{"compound": "single Ru adatom on the Cu(111) surface alloy with 25 at.% Bi in the outermost layer", "method": "RPBE", "remark": "the same calculation in r2SCAN+rVV10 missed its lab check on metal adatoms; the adatom is metastable, as it's lower once it enters or rearranges the surface; functionals disagree on its spin; the added element's arrangement is assumed", "adatom binding energy relative to the free atom (negative = bound) [eV]": -3.259}
{"compound": "isolated Ir adatom on strained Mo(110) (in-plane ε_xx = ε_yy = −3%)", "method": "r2SCAN+rVV10", "remark": "this method missed its lab check on metal adatoms", "adatom binding energy relative to the free atom (negative = bound) [eV]": -7.377}
{"compound": "a single Mo adatom on Ru(0001) with Cu in a quarter of its top layer", "method": "RPBE", "remark": "the same calculation in r2SCAN+rVV10 missed its lab check on metal adatoms; the added element's arrangement is assumed", "adatom binding energy relative to the free atom (negative = bound) [eV]": -4.946}